monoclinic hafnia, vacancy-W pair (VO–WHf), charge -1, spin 3/2, on the O site with 3 Hf at a mean 2.08 Å, about C1 symmetry, nucleus: O with 2 Hf at 2.03 to 2.13 Å and 1 W at 2.07 Å, 2.07 Å from the atom with the most spin by DD-PBE0 on HSE06 geometries -> isotropic ¹⁷O hyperfine constant A_iso 1.30 MHz, anisotropic part b of the ¹⁷O hyperfine interaction (A∥ = a_iso + 2b) 2.17 MHz, ¹⁷O C_Q -2.28 MHz, Voronoi spin population of the atom 0.124 electrons
monoclinic zirconium dioxide, F-Ca pair (FO–CaZr), charge 0, spin 1/2, on the O site with 3 Zr at a mean 2.09 Å, about C1 symmetry, nucleus: O with 1 O at 2.13 Å and 4 Zr at 2.22 to 2.35 Å, 2.13 Å from the atom with the most spin by r2SCAN on HSE06 geometries (remark: this charge is never the stable one; in a test radical the isotropic part was over 25% off the all-electron value) -> isotropic ¹⁷O hyperfine constant A_iso -82.8 MHz, anisotropic part b of the ¹⁷O hyperfine interaction (A∥ = a_iso + 2b) -58.4 MHz
α-aluminum oxide, Al-site Ru (RuAl), charge -2, spin 1/2, about C1 symmetry, nucleus: O with 4 Al at 1.84 to 2.02 Å, 4.77 Å from the atom with the most spin by r2SCAN on HSE06 geometries (remark: this charge is never the stable one; in a test radical the isotropic part was over 25% off the all-electron value) -> isotropic ¹⁷O hyperfine constant A_iso -7.89 MHz, anisotropic part b of the ¹⁷O hyperfine interaction (A∥ = a_iso + 2b) -0.78 MHz
tetragonal hafnium silicate in I4_1/amd, P-F pair (PSi–FO), charge -1, spin 1/2, about C1 symmetry, nucleus: O with 1 P at 1.78 Å and 2 Hf at 2.04 to 2.08 Å, 1.78 Å from the atom with the most spin by DD-PBE0 on HSE06 geometries (remark: this charge is never the stable one) -> isotropic ¹⁷O hyperfine constant A_iso -124 MHz, anisotropic part b of the ¹⁷O hyperfine interaction (A∥ = a_iso + 2b) -20.0 MHz, Voronoi spin population of the atom 0.132 electrons
B1 magnesium oxide, Mg-site Ti (TiMg), charge +1, spin 1/2, about D4h symmetry, nucleus: O with 1 Ti at 2.09 Å and 5 Mg at 2.12 to 2.14 Å, 2.09 Å from the atom with the most spin, mean of 4 alike by HSE06 -> isotropic ¹⁷O hyperfine constant A_iso 0.91 MHz, anisotropic part b of the ¹⁷O hyperfine interaction (A∥ = a_iso + 2b) -4.02 MHz, ¹⁷O C_Q 0.81 MHz, η_EFG 0.67, Voronoi spin population of the atom 0.028 electrons, integrated p spin density inside the atomic PAW sphere 0.010 electrons
beta-Ga2O3 in C2/m, Sb on Ga's site, charge +1, spin 1/2, on the Ga site with 6 O at a mean 2.00 Å, about Cs symmetry, nucleus: O with 2 Ga at 1.86 to 1.99 Å and 1 Sb at 2.05 Å, 2.05 Å from the atom with the most spin, mean of 2 alike by r2SCAN on HSE06 geometries (remark: this charge is never the stable one; in a test radical the isotropic part was over 25% off the all-electron value) -> isotropic ¹⁷O hyperfine constant A_iso -108 MHz, anisotropic part b of the ¹⁷O hyperfine interaction (A∥ = a_iso + 2b) -15.0 MHz
C in Fd-3m, O on C's site next to O on C's site, charge +1, spin 1/2, about Cs symmetry, nucleus: O with 2 C at 1.40 Å, part of the defect, 2.03 Å from the atom with the most spin by r2SCAN on HSE06 geometries (remark: in a test radical the isotropic part was over 25% off the all-electron value) -> isotropic ¹⁷O hyperfine constant A_iso -217 MHz, anisotropic part b of the ¹⁷O hyperfine interaction (A∥ = a_iso + 2b) -14.2 MHz
α-quartz germania in P3_121, N-N pair (NO–NO), charge +1, spin 1/2, about C1 symmetry, nucleus: O with 2 Ge at 1.72 to 1.75 Å, 3.66 Å from the atom with the most spin by PBEsol on HSE06 geometries -> isotropic ¹⁷O hyperfine constant A_iso -4.70 MHz, anisotropic part b of the ¹⁷O hyperfine interaction (A∥ = a_iso + 2b) -2.15 MHz, ¹⁷O C_Q -7.50 MHz, Voronoi spin population of the atom 0.013 electrons
HZO in Pc, vacancy-Mg pair (VO–MgHf), polar orthorhombic phase, Hf and Zr in alternate (001) planes, charge -1, spin 1/2, on the O site with 2 Hf and 1 Zr at a mean 2.11 Å, about C1 symmetry, nucleus: O with 1 Hf at 2.07 Å and 2 Zr at 2.07 to 2.17 Å, 4.21 Å from the atom with the most spin by PBEsol on HSE06 geometries -> isotropic ¹⁷O hyperfine constant A_iso -13.0 MHz, anisotropic part b of the ¹⁷O hyperfine interaction (A∥ = a_iso + 2b) -1.58 MHz, ¹⁷O C_Q -1.23 MHz, Voronoi spin population of the atom 0.028 electrons
cassiterite (tin dioxide), Sn-site Mo (MoSn), charge +1, spin 1/2, about D2h symmetry, nucleus: O with 3 Sn at 2.05 to 2.08 Å, 3.8 Å from the atom with the most spin, mean of 4 alike by r2SCAN on HSE06 geometries (remark: in a test radical the isotropic part was over 25% off the all-electron value) -> isotropic ¹⁷O hyperfine constant A_iso -8.54 MHz, anisotropic part b of the ¹⁷O hyperfine interaction (A∥ = a_iso + 2b) -1.22 MHz
tetragonal STO in I4/mcm, Ti-site Cd (CdTi), charge -1, spin 1/2, about C1 symmetry, nucleus: O with 1 Ti at 1.79 Å, 1 Cd at 2.15 Å and 4 Sr at 2.62 to 2.99 Å, 4.87 Å from the atom with the most spin by r2SCAN on HSE06 geometries (remark: this charge is never the stable one; some of the distortion may be the host's own; in a test radical the isotropic part was over 25% off the all-electron value) -> isotropic ¹⁷O hyperfine constant A_iso -5.85 MHz, anisotropic part b of the ¹⁷O hyperfine interaction (A∥ = a_iso + 2b) -2.86 MHz
zircon-type ZrSiO4, H-Y pair (H(i)–Y(Zr)), charge -1, spin 1/2, about C1 symmetry, nucleus: O with 1 H at 0.98 Å, 1 Si at 1.68 Å, 1 Zr at 2.33 Å and 1 Y at 2.50 Å, 2.33 Å from the atom with the most spin by HSE06 (remark: this charge is never the stable one) -> isotropic ¹⁷O hyperfine constant A_iso 5.84 MHz, anisotropic part b of the ¹⁷O hyperfine interaction (A∥ = a_iso + 2b) -0.88 MHz, ¹⁷O C_Q -6.28 MHz, η_EFG 0.87, Voronoi spin population of the atom 0.026 electrons, local s-channel spin population (PAW-sphere projection) -0.001 electrons
alpha-quartz silica in P3_221, S-As pair (SO–AsSi), charge 0, spin 1/2, about C1 symmetry, nucleus: O with 2 Si at 1.62 Å, 2.94 Å from the atom with the most spin by PBEsol on HSE06 geometries -> isotropic ¹⁷O hyperfine constant A_iso -6.17 MHz, anisotropic part b of the ¹⁷O hyperfine interaction (A∥ = a_iso + 2b) -1.77 MHz, ¹⁷O C_Q -5.34 MHz, Voronoi spin population of the atom 0.016 electrons
cubic boron nitride, Si-O pair (SiB–ON), charge +1, spin 1/2, about Cs symmetry, nucleus: O with 2 B at 1.51 Å and 1 Si at 1.66 Å, part of the defect, 2.09 Å from the atom with the most spin by DD-PBE0 on HSE06 geometries (remark: this charge is never the stable one) -> isotropic ¹⁷O hyperfine constant A_iso -261 MHz, anisotropic part b of the ¹⁷O hyperfine interaction (A∥ = a_iso + 2b) -16.9 MHz, ¹⁷O C_Q 6.09 MHz, Voronoi spin population of the atom 0.122 electrons
cubic Y2O3 in Ia-3, F on O's site next to a vacancy of Y, charge -1, spin 1/2, on the Y site with 6 O at a mean 2.28 Å, about C1 symmetry, nucleus: O with 4 Y at 2.26 to 2.32 Å, 2.79 Å from the atom with the most spin by PBEsol on HSE06 geometries (remark: this charge is never the stable one) -> isotropic ¹⁷O hyperfine constant A_iso -4.99 MHz, anisotropic part b of the ¹⁷O hyperfine interaction (A∥ = a_iso + 2b) -12.1 MHz, ¹⁷O C_Q -1.65 MHz, Voronoi spin population of the atom 0.079 electrons
wurtzite ZnO in P63mc, Ag on Zn's site next to interstitial H, charge +1, spin 1/2, about Cs symmetry, nucleus: O with 4 Zn at 1.96 to 2.04 Å, 3.09 Å from the atom with the most spin by r2SCAN on HSE06 geometries (remark: sensitive to the k-mesh; in a test radical the isotropic part was over 25% off the all-electron value) -> isotropic ¹⁷O hyperfine constant A_iso -10.8 MHz, anisotropic part b of the ¹⁷O hyperfine interaction (A∥ = a_iso + 2b) -2.16 MHz